Computed values

Q: What does vdW-DF2 give for Mo7Nb in Cmmm, No. 65?
A: The average DOS within approximately ±0.2 eV of the Fermi level is 0.600 states/eV per atom.

Task: estimate the WC result for VGaFe2 in Fm-3m, No. 225 (ε_biax = -1.5% in the (001) plane).
Answer: average DOS within approximately ±0.2 eV of the Fermi level 0.164 states/eV per atom and average band velocity magnitude at EF 2.101 10⁵ m/s

Task: estimate the HSE result for AgPtSc in I4mm, No. 107.
Answer: average DOS within approximately ±0.2 eV of the Fermi level 0.433 states/eV per atom and average band velocity magnitude at EF 5.550 10⁵ m/s

Q: What does LDA+U give for CrNaCsCl6 in P312, No. 149 (using the CsNaMoCl6 cell parameters)?
A: The average DOS within approximately ±0.2 eV of the Fermi level is 1.551 states/eV per atom, the spin polarisation near the Fermi level is 63.63 % and the highest spin moment of any atom is 2.611 μ_B.